{"compound": "C13H15ClO7", "space_group": "No. 1", "method": "r²SCAN+rVV10 shifted to the HSE06 gap", "direct-transition absorption onset at α = 1 × 10⁴ cm⁻¹ [eV]": 3.33, "theoretical absorption onset relative to the band gap [eV]": 0.19, "direct-transition absorption onset at α = 10 × 10⁴ cm⁻¹ [eV]": 3.35, "α at 589 nm (direct transitions only) [per μm]": 0.00, "theoretical maximum power conversion efficiency of a 0.5 μm thick solar cell from direct absorption [%]": 1.6}
{"compound": "KOCN (potassium isocyanate)", "space_group": "No. 160", "method": "r²SCAN shifted to the HSE06 gap", "direct-transition absorption onset at α = 1 × 10⁴ cm⁻¹ [eV]": 6.27, "theoretical absorption onset relative to the band gap [eV]": 0.46, "direct-transition absorption onset at α = 10 × 10⁴ cm⁻¹ [eV]": 8.45, "α at 589 nm (direct transitions only) [per μm]": 0.00, "theoretical maximum power conversion efficiency of a 0.5 μm thick solar cell from direct absorption [%]": 0.0}
{"compound": "alpha-Al2O3", "space_group": "R-3c", "method": "r²SCAN shifted to the HSE06 gap", "direct-transition absorption onset at α = 1 × 10⁴ cm⁻¹ [eV]": 8.14, "theoretical absorption onset relative to the band gap [eV]": 0.03, "direct-transition absorption onset at α = 10 × 10⁴ cm⁻¹ [eV]": 8.69, "α at 589 nm (direct transitions only) [per μm]": 0.00, "theoretical maximum power conversion efficiency of a 0.5 μm thick solar cell from direct absorption [%]": 0.0}
{"compound": "Nd(SH)2Cl", "space_group": "P21/m", "method": "r²SCAN shifted to the HSE06 gap", "remark": "4f levels left out", "direct-transition absorption onset at α = 1 × 10⁴ cm⁻¹ [eV]": 4.35, "theoretical absorption onset relative to the band gap [eV]": 0.76, "direct-transition absorption onset at α = 10 × 10⁴ cm⁻¹ [eV]": 4.94, "α at 589 nm (direct transitions only) [per μm]": 0.00, "theoretical maximum power conversion efficiency of a 0.5 μm thick solar cell from direct absorption [%]": 0.0}
{"compound": "MnO2", "space_group": "P42/m", "method": "r²SCAN+U shifted to the HSE06 gap", "direct-transition absorption onset at α = 1 × 10⁴ cm⁻¹ [eV]": 3.30, "theoretical absorption onset relative to the band gap [eV]": 0.13, "direct-transition absorption onset at α = 10 × 10⁴ cm⁻¹ [eV]": 3.80, "α at 589 nm (direct transitions only) [per μm]": 0.00, "theoretical maximum power conversion efficiency of a 0.5 μm thick solar cell from direct absorption [%]": 2.1}
{"compound": "PbNdInCl6", "space_group": "No. 163", "method": "r²SCAN+rVV10 shifted to the HSE06 gap", "remark": "4f levels left out", "direct-transition absorption onset at α = 1 × 10⁴ cm⁻¹ [eV]": 4.36, "theoretical absorption onset relative to the band gap [eV]": 0.05, "direct-transition absorption onset at α = 10 × 10⁴ cm⁻¹ [eV]": 4.46, "α at 589 nm (direct transitions only) [per μm]": 0.00, "theoretical maximum power conversion efficiency of a 0.5 μm thick solar cell from direct absorption [%]": 0.0}
{"compound": "K3PaSn2O6", "space_group": "No. 164", "method": "r²SCAN shifted to the HSE06 gap", "direct-transition absorption onset at α = 1 × 10⁴ cm⁻¹ [eV]": 4.10, "theoretical absorption onset relative to the band gap [eV]": 0.90, "direct-transition absorption onset at α = 10 × 10⁴ cm⁻¹ [eV]": 4.14, "α at 589 nm (direct transitions only) [per μm]": 0.00, "theoretical maximum power conversion efficiency of a 0.5 μm thick solar cell from direct absorption [%]": 0.0}
{"compound": "Na3Li3MnBr8", "space_group": "No. 166", "method": "r²SCAN+U+rVV10 shifted to the HSE06 gap", "direct-transition absorption onset at α = 1 × 10⁴ cm⁻¹ [eV]": 5.58, "theoretical absorption onset relative to the band gap [eV]": 0.61, "direct-transition absorption onset at α = 10 × 10⁴ cm⁻¹ [eV]": 5.88, "α at 589 nm (direct transitions only) [per μm]": 0.00, "theoretical maximum power conversion efficiency of a 0.5 μm thick solar cell from direct absorption [%]": 0.0}
{"compound": "Na3AlF6", "space_group": "Immm", "method": "r²SCAN shifted to the HSE06 gap", "direct-transition absorption onset at α = 1 × 10⁴ cm⁻¹ [eV]": 8.88, "theoretical absorption onset relative to the band gap [eV]": 0.56, "direct-transition absorption onset at α = 10 × 10⁴ cm⁻¹ [eV]": 9.25, "α at 589 nm (direct transitions only) [per μm]": 0.00, "theoretical maximum power conversion efficiency of a 0.5 μm thick solar cell from direct absorption [%]": 0.0}
{"compound": "KNaZnO2", "space_group": "No. 15", "method": "r²SCAN shifted to the HSE06 gap", "direct-transition absorption onset at α = 1 × 10⁴ cm⁻¹ [eV]": 3.47, "theoretical absorption onset relative to the band gap [eV]": 0.02, "direct-transition absorption onset at α = 10 × 10⁴ cm⁻¹ [eV]": 4.31, "α at 589 nm (direct transitions only) [per μm]": 0.00, "theoretical maximum power conversion efficiency of a 0.5 μm thick solar cell from direct absorption [%]": 1.4}
{"compound": "RbCeZn2Br8", "space_group": "No. 148", "method": "r²SCAN+U shifted to the HSE06 gap", "direct-transition absorption onset at α = 1 × 10⁴ cm⁻¹ [eV]": 5.06, "theoretical absorption onset relative to the band gap [eV]": 0.90, "direct-transition absorption onset at α = 10 × 10⁴ cm⁻¹ [eV]": 5.98, "α at 589 nm (direct transitions only) [per μm]": 0.00, "theoretical maximum power conversion efficiency of a 0.5 μm thick solar cell from direct absorption [%]": 0.0}
{"compound": "GdBiO2I2", "space_group": "P4mm", "method": "r²SCAN+rVV10 shifted to the HSE06 gap", "direct-transition absorption onset at α = 1 × 10⁴ cm⁻¹ [eV]": 3.07, "theoretical absorption onset relative to the band gap [eV]": 0.48, "direct-transition absorption onset at α = 10 × 10⁴ cm⁻¹ [eV]": 3.89, "α at 589 nm (direct transitions only) [per μm]": 0.00, "theoretical maximum power conversion efficiency of a 0.5 μm thick solar cell from direct absorption [%]": 3.0}
{"compound": "V2WO8", "space_group": "No. 8", "method": "r²SCAN shifted to the HSE06 gap", "direct-transition absorption onset at α = 1 × 10⁴ cm⁻¹ [eV]": 3.27, "theoretical absorption onset relative to the band gap [eV]": 0.60, "direct-transition absorption onset at α = 10 × 10⁴ cm⁻¹ [eV]": 3.71, "α at 589 nm (direct transitions only) [per μm]": 0.00, "theoretical maximum power conversion efficiency of a 0.5 μm thick solar cell from direct absorption [%]": 2.3}
{"compound": "LiCuScF6", "space_group": "No. 102", "method": "r²SCAN shifted to the HSE06 gap", "direct-transition absorption onset at α = 1 × 10⁴ cm⁻¹ [eV]": 4.55, "theoretical absorption onset relative to the band gap [eV]": 0.02, "direct-transition absorption onset at α = 10 × 10⁴ cm⁻¹ [eV]": 6.33, "α at 589 nm (direct transitions only) [per μm]": 0.00, "theoretical maximum power conversion efficiency of a 0.5 μm thick solar cell from direct absorption [%]": 0.0}
{"compound": "Tl2PbBe2F8", "space_group": "R-3m", "method": "r²SCAN shifted to the HSE06 gap + SOC", "direct-transition absorption onset at α = 1 × 10⁴ cm⁻¹ [eV]": 5.55, "theoretical absorption onset relative to the band gap [eV]": 0.23, "direct-transition absorption onset at α = 10 × 10⁴ cm⁻¹ [eV]": 5.55, "α at 589 nm (direct transitions only) [per μm]": 0.00, "theoretical maximum power conversion efficiency of a 0.5 μm thick solar cell from direct absorption [%]": 0.0}
{"compound": "ordered SrZr0.2Ti0.8O3", "space_group": "No. 166", "method": "r²SCAN shifted to the HSE06 gap", "direct-transition absorption onset at α = 1 × 10⁴ cm⁻¹ [eV]": 3.93, "theoretical absorption onset relative to the band gap [eV]": 0.41, "direct-transition absorption onset at α = 10 × 10⁴ cm⁻¹ [eV]": 4.24, "α at 589 nm (direct transitions only) [per μm]": 0.00, "theoretical maximum power conversion efficiency of a 0.5 μm thick solar cell from direct absorption [%]": 0.1}